Simulation summary

Compound & Symmetry & Theory & Energy of formation [eV/atom] & expt. \\
\hline
NaHF2 & R-3m & SevenNet-l3i5 (machine-learned potential) & -2.3 & formation enthalpy = -920.27 kJ/mol, or -2.3845 eV/atom (298 K) \\